At the r2SCAN+rVV10 level, a top Sn atom (originally bonded to 6 F) carrying 1 Me2amd (the surface has 1 F fewer; Me2amd = N,N'-dimethylacetamidinate) on (001)-oriented SnF₄ surface (surface unit cell of 1.65 nm²) shows a Bader charge of the Sn atom of 2.65 e, a total Bader charge of the ligands of -0.26 e, an outward displacement of the Sn atom of 0.43 Å, a length of the Sn atom's shortest bond to the surface of 2.13 Å and a number of the Sn atom's remaining bonds to the surface of 4.

At the DFT-r2SCAN level, a Sn dopant on a Dy site in bixbyite Dy<sub>2</sub>O<sub>3</sub> (substitutional site 8a, coordination number 6 with O ligands, mean bond length at the site 2.28 Å) shows a Bader charge of the Sn atom (defect charge +1) of 2.52 e and a Bader charge of the Sn atom (defect charge -1) of 1.40 e.